Calculated properties

| Compound | System | Functional | Remark | Sole stable charge state within the Si₀.₇₅Ge₀.₂₅ band gap [e] |
|---|---|---|---|---|
| C on Si's site near the interface of pseudomorphic Si0.75Ge0.25 on Si(001) | d_int = 3.4 Å (in Si, from interface #1) | HISS | one site in one model; shallow levels aren't counted | 0.00 |
| O vacancy with added NH near the interface of SiO2 on Si0.75Ge0.25(001) strained to Si | within Si₀.₇₅Ge₀.₂₅, 0.3 Å from interface no. 1 | HSE06 | one site in one model; shallow levels aren't counted | 0.00 |